First-principles data

HSE12s gives Ni₇Ti₆ in R-3m, #166 a near-Fermi-level density of states (DOS, window half-width ≈ 0.4 eV) of 0.706 states/eV per atom.
rVV10 gives B₂C₈CuN₈ in C2/m, #12 a volume of 15.0 Å3/atom.